Relaxed structures from a DFT study of a free-standing (011) film of 8 cation layers cut from polar orthorhombic (Pca21) ZrO2; polar axis c, 1×2 cell, with 3 × (OH⁻ added on the positive face and H⁺ added on the negative face) per 76 Å² cell

They can include metastable forms, forms that only their symmetry keeps from distorting, and reference structures, such as a clean host or a free molecule. Many lattices were held, and may come from another functional. Learned potentials proposed many of the starting structures, and made any amorphous part.

A film (6 H, 67 O and 32 Zr atoms), relaxed in r2SCAN+rVV10:
105
Lattice="5.2732 0 0 0 14.3499 0 0 0 30.9" pbc="T T F"
H 0.734 13.438 6.994
O 0.263 14.167 7.399
O 4.829 5.478 8.429
H 2.724 5.893 8.486
H 2.998 11.301 8.721
O 4.036 1.839 9.034
O 4.187 8.827 9.106
O 2.103 6.195 9.163
O 1.449 9.025 9.175
Zr 0.14 0.361 9.278
Zr 5.037 3.665 9.314
Zr 0.172 7.188 9.343
O 1.26 2.125 9.357
O 3.58 11.589 9.431
O 0.938 12.417 9.588
Zr 0.176 10.495 9.757
O 3.305 3.853 10.362
O 3.857 14.189 10.665
Zr 2.785 1.797 10.814
Zr 2.841 8.784 10.756
O 0.651 4.412 10.924
O 4.043 6.964 10.879
Zr 2.427 12.66 11.025
O 1.337 0.166 11.061
Zr 2.461 5.487 11.228
O 1.254 7.351 11.176
O 4.481 9.897 11.423
O 1.689 10.543 11.354
O 4.63 1.961 11.951
O 4.008 12.328 12.485
O 2.001 2.591 12.562
O 3.896 5.213 12.725
Zr 5.057 14.283 12.681
Zr 5.072 7.116 12.839
O 1.313 12.657 12.85
Zr 0.177 3.615 12.896
O 1.352 5.561 13.037
O 3.235 8.126 12.99
Zr 0.169 10.831 13.039
O 3.238 0.175 13.603
O 0.669 8.774 13.589
O 0.612 0.851 14.261
O 4.02 3.402 14.447
O 3.931 10.501 14.398
Zr 2.85 12.459 14.505
Zr 2.474 1.814 14.573
Zr 2.81 5.274 14.608
O 1.283 3.715 14.738
Zr 2.476 8.946 14.723
O 1.406 10.867 14.746
O 4.6 6.425 14.831
O 4.78 12.802 15.114
O 1.968 6.947 15.414
O 2.11 13.609 15.936
O 3.93 1.59 16.135
Zr 5.13 3.45 16.332
O 3.927 8.746 16.28
Zr 0.21 14.312 16.275
O 1.37 1.915 16.448
Zr 5.077 10.677 16.371
Zr 0.172 7.204 16.546
O 3.308 4.554 16.614
O 1.245 9.084 16.597
O 3.16 11.298 16.777
O 0.686 5.139 17.15
O 0.513 12.156 17.544
O 3.976 14.102 17.809
Zr 2.827 1.687 17.965
O 3.992 6.94 18.09
Zr 2.425 12.534 18.12
O 1.334 0.142 18.206
Zr 2.81 8.902 18.17
O 4.663 2.697 18.345
Zr 2.455 5.359 18.297
O 1.375 7.249 18.414
O 4.653 9.848 18.487
O 1.971 3.313 18.934
O 2.024 10.498 19.217
Zr 5.105 14.203 19.545
O 3.981 5.051 19.825
O 3.32 0.929 19.931
O 3.885 12.476 19.858
Zr 5.067 7.018 19.959
Zr 0.171 3.466 20.135
Zr 0.099 10.759 20.134
O 3.3 8.156 20.177
O 1.181 12.734 20.172
O 1.295 5.412 20.261
O 0.662 1.338 20.638
O 0.624 8.688 20.807
Zr 2.475 1.561 21.586
O 3.927 3.095 21.6
Zr 2.803 4.831 21.648
Zr 2.656 12.337 21.55
Zr 2.438 9.154 21.712
O 3.894 10.663 21.663
O 1.42 3.35 21.896
O 4.449 6.28 21.936
O 1.338 10.92 21.996
O 2.741 14.116 22.473
H 4.393 6.882 22.69
O 2.678 8.152 23.34
O 2.323 5.56 23.481
H 2.47 7.223 23.606
H 1.552 5.172 23.906
